| Crystal | Space group | Case | Theory | Result |
|---|---|---|---|---|
| W$_{2}$Nb$_{2}$C$_{3}$ | C2/m | - | GGA-PBEsol | DOS near E$_{F}$ (about ±0.2 eV) 0.405 states/eV per atom |
| Au$_{3}$AgIn$_{3}$Sb$_{2}$ | I$\bar{4}$m2 | (110) biaxial strain, ε$_{∥}$ = -3%, ε$_{⊥}$ = 0 | DFT-LDA | DOS near E$_{F}$ (about ±0.2 eV) 0.261 states/eV per atom |
| Be$_{2}$CdTe$_{3}$ | I4/mmm | - | DFT-LDA | DOS near E$_{F}$ (about ±0.2 eV) 0.340 states/eV per atom |
| AlMo$_{5}$ | Cmmm | (010) biaxial strain, ε$_{∥}$ = +1.5%, ε$_{⊥}$ = 0 | r²SCAN | DOS near E$_{F}$ (about ±0.2 eV) 0.809 states/eV per atom; average in-plane stress (tensile positive) 7.332 GPa |
| CoPd$_{2}$CuSn$_{4}$ | P3m1 | - | HSE | DOS near E$_{F}$ (about ±0.2 eV) 0.419 states/eV per atom |
| Ti$_{3}$S$_{3}$Se$_{2}$Te | P3m1 | - | r2SCAN+D3(BJ) | DOS near E$_{F}$ (about ±0.2 eV) 0.296 states/eV per atom |
| RuCuAl$_{4}$ | P4/mmm | (001) in-plane biaxial strain of +0.75% | MS2 | DOS near E$_{F}$ (about ±0.2 eV) 0.446 states/eV per atom |
| AlB2-type tantalum diboride | P6/mmm | +2.4% shear, axes [0001] and [11$\bar{2}$0] | r2SCAN-L | DOS near E$_{F}$ (about ±0.2 eV) 0.348 states/eV per atom; average v$_{F}$ 8.438 10⁵ m/s; energy relative to the unstrained structure 3.534 meV atom⁻¹; shear stress component 5.051 GPa |